First-principles data

## silver, (001) surface, 12.2 Å film
LDA results
DOS near EF (about ±0.2 eV): 0.285 states/eV per atom

## europium monoxide [#225]
PBE results
length of lattice vector a: 5.061 Å
crystal density: 8.604 g/cm3
average nearest-neighbor distance ⟨dNN⟩: 2.531 Å
Eu–neighbour distance averaged over the 6 closest atoms: 2.531 Å
experiment: a = 5.142 Å (fcc monoxide), density 8.197 g/cm³